Simulation summary

The band of the C-C stretch of CH3 bonded to C (the 3rd highest in wavenumber of 3 such; 2 modes per cell) at the reacting site after the step O-H* + Mo(NtBu)2(NMe2)2 → O-Mo(NtBu)2(NMe2)* + HNMe2 on OH-terminated α-cristobalite SiO$_2$(101) with 4.9 single Si-OH groups per nm² (simulation cell of 1.6 nm²) was studied in PBEsol (remark: not checked against measurements; the product may have lower forms), where its per-cell infrared absorption intensity for light polarized normal to the surface equals 1.0 km/mol.